DFT results

SrAg2GaSn (I4mm), Zn substituting for Ag, 1 in 10 | DFT (r2SCAN) | ΔE_sub -0.2 eV
hexagonal chromium disilicide, Y_Cr center, site fraction 1/9 | DFT-PBEsol | ΔE_sub 3.3 eV
Sc4GeTe4 (C2/m, no. 12), Bi_Te center (4-fold site), site fraction 1/24 | hybrid DFT (HSE06) | ΔE_sub 2.3 eV
Mo2GaC MAX phase (P63/mmc), Mn substituting for Mo, 1 in 16 | PET-OMat-S (machine-learned potential) | ΔE_sub 0.2 eV
Ag2Al (P4/nmm, no. 129), Pt_Ag center (next to 12 Ag), site fraction 1/16 | DFT (r2SCAN) | ΔE_sub -0.2 eV
Y2Sc2CSb2 (I4/mmm, no. 139), Ge_Sb center, site fraction 1/10 | BEEF-vdW (remark: doubtful: it includes the strain energy of another functional's geometry) | ΔE_sub 0.2 eV
MgZn7S5Se3 (Cm, no. 8), As_S center (site 3 of 5), site fraction 1/10 | MACE-MPA-0 (machine-learned potential) | ΔE_sub 1.8 eV
BaMgAgGe2 (I-4m2, no. 119), Zn_Ge center, site fraction 1/18 | MACE-MPA-0 (machine-learned potential) | ΔE_sub 0.6 eV
2H-copper gallium oxide (P6_3/mmc, no. 194), Sn_Ga center, site fraction 1/8 | PBEsol+D3(BJ) (remark: doubtful: it includes the strain energy of another functional's geometry) | ΔE_sub 2.2 eV
Yb5Cu2Cd (Fmmm, no. 69), Lu_Yb center (3-fold site), site fraction 1/20 | DFT (r2SCAN) (remark: doubtful: it includes the strain energy of another functional's geometry) | ΔE_sub 0.3 eV
Ta2CrB6 (P6/mmm, no. 191), P_B center (site 1 of 2), site fraction 1/24 | SevenNet-0 (machine-learned potential) | ΔE_sub 1.8 eV
RuIrCo (I4mm, no. 107), Pd_Ru center, site fraction 1/9 | r²SCAN+rVV10 | ΔE_sub 0.3 eV
C (carbon) (R-3m, no. 166), Si_C center (site 1 of 2), site fraction 1/64 | r²SCAN+rVV10 (remark: doubtful) | ΔE_sub 4.1 eV
Sr2CoZnO2Se2 (Cm), S substituting for O (next to 1 Zn), 1 in 8 | DFT (r2SCAN) | ΔE_sub 2.3 eV
Sr2Au4ZnSi3 (C222), Al substituting for Si (5-fold site), 1 in 9 | SOGGA11 (remark: doubtful: it includes the strain energy of another functional's geometry) | ΔE_sub -0.6 eV
Y3Au7Ga4 (P-1, no. 2), Hg_Ga center (5-fold site), site fraction 1/8 | SCAN+rVV10 (remark: doubtful: it includes the strain energy of another functional's geometry) | ΔE_sub 1.1 eV